First-principles data

Crystal & Space group & Functional & Result \\
\hline
triclinic C17H14FeO3 & #2 & r²SCAN+rVV10 & H–C nearest-neighbor distance 1.08 Å; C–O nearest-neighbor distance 1.15 Å; minimum C–C interatomic distance 1.35 Å; Fe–C nearest-neighbor distance 1.75 Å \\
orthorhombic AuMgSr6 & #38 & r2SCAN & Mg–Au nearest-neighbor distance 2.75 Å; Sr–Au nearest-neighbor distance 3.26 Å; Sr–Mg nearest-neighbor distance 3.49 Å; minimum Sr–Sr interatomic distance 4.01 Å \\
monoclinic C11H8N2S & #4 & r²SCAN+rVV10 & C–H nearest-neighbor distance 1.08 Å; C–N nearest-neighbor distance 1.32 Å; minimum C–C interatomic distance 1.37 Å; minimum N–N interatomic distance 1.37 Å; C–S nearest-neighbor distance 1.72 Å \\
orthorhombic WScO4 & #65 & r²SCAN+U & W–O nearest-neighbor distance 1.90 Å; Sc–O nearest-neighbor distance 2.10 Å \\
tetragonal InBa2Ge2 & #127 & r2SCAN & minimum Ge–Ge interatomic distance 2.54 Å; In–Ge nearest-neighbor distance 3.11 Å; Ba–Ge nearest-neighbor distance 3.44 Å \\
FrOH·H2O & Amm2 & r2SCAN & O–H nearest-neighbor distance 0.97 Å; Fr–O nearest-neighbor distance 3.31 Å \\
orthorhombic Ag4Sc3Si4 & #71 & r2SCAN & minimum Si–Si interatomic distance 2.41 Å; Ag–Si nearest-neighbor distance 2.47 Å; Sc–Si nearest-neighbor distance 2.90 Å \\
orthorhombic IrLa2 & #62 & r2SCAN & La–Ir nearest-neighbor distance 2.64 Å \\
trigonal CrHgIO6 & #149 & r2SCAN & I–O nearest-neighbor distance 1.90 Å; Cr–O nearest-neighbor distance 1.97 Å; Hg–O nearest-neighbor distance 2.38 Å \\
trigonal ThPdTe2 & #156 & r²SCAN+rVV10 & Pd–Te nearest-neighbor distance 2.81 Å; Pd–Th nearest-neighbor distance 2.93 Å \\
tetragonal NiZnGeO4 & #91 & r²SCAN+U & Ge–O nearest-neighbor distance 1.86 Å; Zn–O nearest-neighbor distance 1.95 Å; Ni–O nearest-neighbor distance 2.03 Å \\
rhombohedral MnBi2GeS6 & #146 & r2SCAN & Ge–S nearest-neighbor distance 2.40 Å; Mn–S nearest-neighbor distance 2.47 Å; Bi–S nearest-neighbor distance 2.72 Å \\
hexagonal CoZrP & #194 & r2SCAN & Co–P nearest-neighbor distance 2.15 Å; Zr–Co nearest-neighbor distance 2.82 Å \\
tetragonal VNi2AgSe4 & #111 & r2SCAN & Ni–Se nearest-neighbor distance 2.33 Å; V–Se nearest-neighbor distance 2.35 Å; Ag–Se nearest-neighbor distance 2.63 Å \\
monoclinic Ga2Cu3Pt4 & #12 & r2SCAN & minimum Cu–Cu interatomic distance 2.49 Å; Cu–Ga nearest-neighbor distance 2.53 Å; Pt–Ga nearest-neighbor distance 2.57 Å; Pt–Cu nearest-neighbor distance 2.60 Å \\
Sr3MgGa3 & Cmcm & r2SCAN & minimum Ga–Ga interatomic distance 2.70 Å; Mg–Ga nearest-neighbor distance 2.90 Å; Sr–Ga nearest-neighbor distance 3.32 Å \\
monoclinic Al12Mg16Si & #8 & r2SCAN & Al–Si nearest-neighbor distance 2.65 Å; minimum Al–Al interatomic distance 2.66 Å; Mg–Al nearest-neighbor distance 2.83 Å; Mg–Si nearest-neighbor distance 2.86 Å; minimum Mg–Mg interatomic distance 3.01 Å \\
monoclinic Pt2Sr3P4 & #12 & r2SCAN & minimum P–P interatomic distance 2.29 Å; Pt–P nearest-neighbor distance 2.33 Å; Sr–P nearest-neighbor distance 3.19 Å; Sr–Pt nearest-neighbor distance 3.19 Å \\
tetragonal ordered CaGa1.5Al2.5 & #115 & r2SCAN & Ga–Al nearest-neighbor distance 2.48 Å; minimum Ga–Ga interatomic distance 2.60 Å; minimum Al–Al interatomic distance 2.64 Å; Ca–Ga nearest-neighbor distance 3.28 Å \\
cubic ordered RbBr0.75Cl0.25 & #221 & r²SCAN+rVV10 & Rb–Br nearest-neighbor distance 3.39 Å; Rb–Cl nearest-neighbor distance 3.39 Å \\
Bi4Mn3ScO12 & C2 & r²SCAN+U & Mn–O nearest-neighbor distance 1.92 Å; Sc–O nearest-neighbor distance 2.03 Å; Bi–O nearest-neighbor distance 2.17 Å \\
monoclinic CuPt4Pd3 & #12 & r2SCAN & Pd–Cu nearest-neighbor distance 2.69 Å; minimum Pt–Pt interatomic distance 2.69 Å; Pd–Pt nearest-neighbor distance 2.71 Å; Pt–Cu nearest-neighbor distance 2.73 Å \\
trigonal HgBaLiF6 & #149 & r2SCAN & Li–F nearest-neighbor distance 2.04 Å; Hg–F nearest-neighbor distance 2.18 Å; Ba–F nearest-neighbor distance 2.62 Å \\
tetragonal Ga5W2 & #127 & r2SCAN & minimum Ga–Ga interatomic distance 2.67 Å; W–Ga nearest-neighbor distance 2.67 Å \\